Calculated properties

[non-SCC DFTB (tight binding)] alpha-cristobalite SiO2 [P41212], +1% biaxial strain in the (001) plane: strain-induced change in total energy = 0.591 meV atom⁻¹, average in-plane stress (tensile positive) = 0.690 GPa